Crystal; Space group; Method; Average of the 4 shortest interatomic distances from the O site [Å]
Hf2O3; C2/m; r²SCAN; 2.185